Computed values

Within r2SCAN, tetragonal Cs₂SeI₄ (I4/mmm) (+1.2% biaxial strain in the (001) plane) is found to have a static dielectric constant of 6.7.

Within PBEsol, triclinic AlPSSe₃ (P1) is found to have a static dielectric constant of 9.5.

Experimentally, unstrained ZnTiO3 (ilmenite, R-3) has a static permittivity of 19 (ceramic, microwave, 10 GHz). ilmenite-type zinc metatitanate (+2.25% uniaxial strain along [0001], other dimensions held) was studied in r2SCAN, where its static dielectric constant equals 26.3.

tetragonal ZnSc₂SnN₄ (I4̄) was studied in r2SCAN+D3(BJ), where its static dielectric constant equals 11.6.